Calculations on a Ga atom (bonded to 4 O; 2.39 Å from the defect) at interstitial H (charge +1; as a hydroxyl; nearest metals Ga at 2.4 Å, Ga at 2.5 Å, Ga at 2.5 Å, Ga at 2.7 Å and In at 3.2 Å) in non-crystalline In–Ga–Zn oxide with [In]:[Ga]:[Zn] = 1:3:2 with HSE06 on r2SCAN geometries (remark: such values missed their lab check; a learned potential made the glass) yield a ⁷¹Ga C_Q of -18.3 MHz. With r²SCAN, we obtain for a Ga atom (bonded to 4 O at 1.80 to 1.91 Å) (the lower in coupling of 2 such) in amorphous InGaZnO4 (cooled at 270 K/ps) (defect-free, quenched sample 1) (remark: such values missed their lab check; a learned potential made the glass; the sign means little, as η is near 1) a ⁷¹Ga C_Q of -17.7 MHz and an EFG asymmetry parameter η of 0.95. Calculations on a Ga atom (bonded to 4 O; 3.89 Å from the defect) at interstitial H (charge -1; as a hydroxyl; nearest metals Zn at 2.3 Å, Zn at 2.4 Å, Ga at 2.4 Å, Zn at 2.7 Å and Zn at 2.9 Å) in non-crystalline In–Ga–Zn oxide with [In]:[Ga]:[Zn] = 1:3:6 with LAK on r2SCAN geometries (remark: such values missed their lab check; a learned potential made the glass; metals trap two of the electrons, and in HSE06 such forms are almost never as stable as charge +1) yield a ⁷¹Ga C_Q of 23.5 MHz. With LAK on r2SCAN geometries, we obtain for a Ga atom (neighbours O at 1.81, 1.82, 1.83 and 1.93 Å; nearest metal Ga at 3.05 Å; 2.53 Å from the defect) at interstitial H (charge +1; as a hydroxyl; nearest metals Ga at 2.5 Å, In at 2.7 Å, Ga at 2.9 Å, Ga at 3.2 Å and In at 3.2 Å) in indium gallium oxide (amorphous, 3 In per 1 Ga) (remark: such values missed their lab check; a learned potential made the glass; the sign means little, as η is near 1) a ⁷¹Ga C_Q of -14.3 MHz and an EFG asymmetry parameter η of 0.97. With r²SCAN, we obtain for a Ga atom (bonded to 6 O at 1.88 to 2.16 Å) in non-crystalline In–Ga–Zn oxide with [In]:[Ga]:[Zn] = 2:2:1 (defect-free quenched configuration #5) (remark: such values missed their lab check; a learned potential made the glass) a ⁷¹Ga C_Q of -24.7 MHz and an EFG asymmetry parameter η of 0.78. With HSE06 on r2SCAN geometries, we obtain for a Ga atom (bonded to 5 O; 2.91 Å from the defect) at interstitial H (charge -1; as H on metal; nearest metals Ga at 1.6 Å, Ga at 2.4 Å, Ga at 2.9 Å, Ga at 3.0 Å and Zn at 3.1 Å) in gallium zinc oxide (amorphous, 5 Ga per 1 Zn) (remark: such values missed their lab check; a learned potential made the glass; usually not the lowest form at this charge; the sign means little, as η is near 1) a ⁷¹Ga C_Q of 11.3 MHz. Calculations on a Ga atom (bonded to 5 O; 3.42 Å from the defect) at an O vacancy holding one H (charge +1; as H on metal; the missing O was bonded to 3 Ga; nearest metals Ga at 1.7 Å, Ga at 1.9 Å, Ga at 2.1 Å, Ga at 3.3 Å and Ga at 3.4 Å) in a-Ga₂O₃ with r²SCAN (remark: such values missed their lab check; a learned potential made the glass) yield a ⁷¹Ga C_Q of -12.8 MHz and an EFG asymmetry parameter η of 0.86. With r²SCAN, we obtain for a Ga atom (bonded to 5 O; 2.38 Å from the defect) at interstitial H (charge +1; as a hydroxyl; nearest metals Ga at 2.4 Å, Ga at 2.4 Å, Zn at 2.4 Å, Ga at 2.7 Å and Zn at 2.9 Å) in non-crystalline In–Ga–Zn oxide with [In]:[Ga]:[Zn] = 1:2:1 (remark: such values missed their lab check; a learned potential made the glass; the sign means little, as η is near 1) a ⁷¹Ga C_Q of -12.8 MHz and an EFG asymmetry parameter η of 0.99.